Simulation summary

BBaSe3 [P1, no. 1]
functional: r²SCAN
transverse elastic wave velocity in the polycrystal: 1.532 km s⁻¹
θ_D^el: 165.1 K

MoSnTe6W [Cm, no. 8]
functional: HISS
calculated bandgap: 0.00 eV

ordered Cs0.2Na0.8Cl [Immm, no. 71]
functional: PET-OMat-S (machine-learned potential)
lowest zone-center optical phonon frequency (negative if imaginary): -68.30 1/cm

Ti4Ni4In2BiSb [I-4]
functional: WC
formation enthalpy: -0.37 eV/atom